Calculated properties

Compound & Case & Theory & Remark & Result \\
\hline
a-InGaZnO4 at a low density of 4.75 g/cm³ & Ga atom (bonded to 4 O at 1.81 to 1.86 Å), melt-quench model no. 4, without defects & HSE06 on r2SCAN geometries & such values missed their lab check; a learned potential made the glass & ⁷¹Ga quadrupolar coupling constant C_Q 18.4 MHz \\
amorphous In-Ga-Zn-O (In:Ga:Zn = 2:1:2) & Ga atom (bonded to 4 O; 2.45 Å from the defect) at interstitial H (charge -1; as a hydroxyl; nearest metals Zn at 2.3 Å, Ga at 2.5 Å, Ga at 2.5 Å, Zn at 2.6 Å and Zn at 2.8 Å) & r²SCAN & such values missed their lab check; a learned potential made the glass; metals trap two of the electrons, and in HSE06 such forms are almost never as stable as charge +1 & ⁷¹Ga quadrupolar coupling constant C_Q 12.8 MHz; electric-field-gradient (EFG) asymmetry η 0.32 \\
amorphous Ga2O3 & Ga atom (bonded to 4 O; 2.68 Å from the defect) at interstitial H (charge +1; as a hydroxyl; nearest metals Ga at 2.4 Å, Ga at 2.4 Å, Ga at 2.7 Å, Ga at 2.7 Å and Ga at 2.7 Å) & HSE06 on r2SCAN geometries & such values missed their lab check; a learned potential made the glass & ⁷¹Ga quadrupolar coupling constant C_Q -12.4 MHz \\
amorphous In-Ga-Zn-O (In:Ga:Zn = 4:2:3) & Ga atom (bonded to 5 O at 1.89 to 2.01 Å), melt-quench model no. 4, without defects & LAK on r2SCAN geometries & such values missed their lab check; a learned potential made the glass & ⁷¹Ga quadrupolar coupling constant C_Q 13.1 MHz \\
a-InGaO (In:Ga = 1:1) & Ga atom (bonded to 4 O; 4.00 Å from the defect) at an O vacancy (charge 0; the missing O was bonded to 2 In and 1 Ga; nearest metals Ga at 1.7 Å, In at 1.9 Å, In at 2.0 Å, Ga at 3.7 Å and In at 3.7 Å) & HSE06 on r2SCAN geometries & such values missed their lab check; a learned potential made the glass; the structure isn't a minimum in HSE06 & ⁷¹Ga quadrupolar coupling constant C_Q -20.4 MHz \\
a-GaZnO (Ga:Zn = 1:1) & Ga atom (neighbours O at 1.77, 1.80 and 1.81 Å; nearest metal Zn at 2.93 Å; 2.48 Å from the defect) at an O vacancy (charge +2; the missing O was bonded to 1 Ga and 3 Zn; nearest metals Ga at 2.5 Å, Zn at 2.6 Å, Zn at 2.7 Å, Zn at 2.8 Å and Ga at 3.6 Å) & r²SCAN & such values missed their lab check; a learned potential made the glass; includes a lasting rearrangement of the glass & ⁷¹Ga quadrupolar coupling constant C_Q 59.2 MHz; electric-field-gradient (EFG) asymmetry η 0.19 \\
amorphous In-Ga-Zn-O (In:Ga:Zn = 1:3:2) & Ga atom (bonded to 4 O; 2.98 Å from the defect) at an O vacancy holding two H (charge +2; as one H on metal and a hydroxyl; the missing O was bonded to 2 Ga and 1 Zn; nearest metals Ga at 1.9 Å, Ga at 2.0 Å, Zn at 2.9 Å, Ga at 3.3 Å and Ga at 3.3 Å) & r²SCAN & such values missed their lab check; a learned potential made the glass & ⁷¹Ga quadrupolar coupling constant C_Q -13.5 MHz; electric-field-gradient (EFG) asymmetry η 0.08 \\
amorphous In-Ga-Zn-O (In:Ga:Zn = 2:2:1) & Ga atom (bonded to 5 O; 3.88 Å from the defect) at interstitial H (charge -1; as H on metal; nearest metals Zn at 1.8 Å, In at 1.8 Å, Ga at 2.5 Å, Ga at 3.1 Å and In at 3.2 Å) & r²SCAN & such values missed their lab check; a learned potential made the glass; usually not the lowest form at this charge & ⁷¹Ga quadrupolar coupling constant C_Q 16.0 MHz; electric-field-gradient (EFG) asymmetry η 0.64 \\
a-InGaO (In:Ga = 1:5) & Ga atom (bonded to 5 O; to 6 O without the defect; 3.72 Å from the defect) at interstitial H (charge -1; as H on metal; nearest metals Ga at 1.5 Å, Ga at 2.5 Å, In at 2.5 Å, Ga at 3.0 Å and Ga at 3.2 Å) & LAK on r2SCAN geometries & such values missed their lab check; a learned potential made the glass; usually not the lowest form at this charge; includes a lasting rearrangement of the glass & ⁷¹Ga quadrupolar coupling constant C_Q -9.7 MHz \\
amorphous In-Ga-Zn-O (In:Ga:Zn = 2:1:1) & Ga atom (bonded to 4 O; 2.57 Å from the defect) at an O vacancy (charge +2; the missing O was bonded to 2 In and 2 Ga; nearest metals In at 2.2 Å, In at 2.5 Å, Ga at 2.5 Å, Ga at 2.6 Å and In at 3.0 Å) & HSE06 on r2SCAN geometries & such values missed their lab check; a learned potential made the glass; includes a lasting rearrangement of the glass & ⁷¹Ga quadrupolar coupling constant C_Q 23.8 MHz \\
amorphous In-Ga oxide (In:Ga = 1:2) & Ga atom (bonded to 4 O at 1.83 to 1.98 Å), defect-free, quenched sample 2 & LAK on r2SCAN geometries & such values missed their lab check; a learned potential made the glass & ⁷¹Ga quadrupolar coupling constant C_Q 28.1 MHz \\
amorphous In-Ga-Zn-O (In:Ga:Zn = 1:1:2) & Ga atom (with a share of the trapped electrons; neighbours O at 1.85, 1.85 and 1.87 Å; nearest metal In at 2.56 Å; 2.82 Å from the defect) at interstitial H (charge -1; as a hydroxyl; nearest metals Ga at 2.5 Å, In at 2.7 Å, Ga at 2.8 Å, In at 3.0 Å and Zn at 3.1 Å) & LAK on r2SCAN geometries & such values missed their lab check; a learned potential made the glass; the structure isn't a minimum in HSE06; metals trap two of the electrons, and in HSE06 such forms are almost never as stable as charge +1; includes a lasting rearrangement of the glass & ⁷¹Ga quadrupolar coupling constant C_Q -7.4 MHz; electric-field-gradient (EFG) asymmetry η 0.12 \\
amorphous In-Ga-Zn-O (In:Ga:Zn = 1:1:4) & Ga atom (bonded to 4 O; 3.85 Å from the defect) at an O vacancy (charge 0; the missing O was bonded to 1 In and 3 Zn; nearest metals Zn at 1.5 Å, Zn at 1.7 Å, In at 1.9 Å, Zn at 2.5 Å and Zn at 3.6 Å) & HSE06 on r2SCAN geometries & such values missed their lab check; a learned potential made the glass & ⁷¹Ga quadrupolar coupling constant C_Q -17.0 MHz \\
a-GaZnO (Ga:Zn = 5:1) & Ga atom (bonded to 5 O; 3.93 Å from the defect) at an O vacancy (charge +2; the missing O was bonded to 3 Ga and 1 Zn; nearest metals Ga at 1.9 Å, Zn at 2.4 Å, Ga at 2.4 Å, Ga at 2.5 Å and Ga at 3.2 Å) & LAK on r2SCAN geometries & such values missed their lab check; a learned potential made the glass & ⁷¹Ga quadrupolar coupling constant C_Q -27.3 MHz \\
amorphous In-Ga-Zn-O (In:Ga:Zn = 1:4:1) & Ga atom (bonded to 5 O; to 4 O without the defect; 3.73 Å from the defect) at an O vacancy holding one H (charge -1; as H on metal; the missing O was bonded to 3 Ga; nearest metals Ga at 1.5 Å, Ga at 1.6 Å, Ga at 2.1 Å, Ga at 2.7 Å and Ga at 3.4 Å) & LAK on r2SCAN geometries & such values missed their lab check; a learned potential made the glass; metals trap two of the electrons, and in HSE06 such forms are almost never as stable as charge +1 & ⁷¹Ga quadrupolar coupling constant C_Q -19.9 MHz \\
amorphous In-Ga-Zn-O (In:Ga:Zn = 1:3:6) & Ga atom (bonded to 4 O at 1.76 to 1.96 Å), melt-quench model no. 1, without defects & HSE06 on r2SCAN geometries & such values missed their lab check; a learned potential made the glass & ⁷¹Ga quadrupolar coupling constant C_Q -34.9 MHz \\